Se5S3 (P1)
functional: OFR2
remark: doubtful
electron effective mass: 1.25 mₑ

Bi2SSe2 (#166)
functional: rVV10
formation energy: -0.43 eV atom⁻¹

ordered Mg0.5Zn1.5LaAl2 (#115)
functional: PET-MAD-S 1.6 (machine-learned potential)
stiffness matrix element C44: 52.40 GPa
VRH Poisson's ratio: 0.262
longitudinal sound velocity v_l (polycrystalline): 4.906 km s⁻¹
polycrystalline transverse sound velocity: 2.785 km s⁻¹
θ_D from the mean sound velocity: 336.8 K

MoSrF6 (#12), biaxial ε_∥ = -0.75%, (100) plane
functional: HSE06
maximum site-projected spin moment: 1.264 μ_B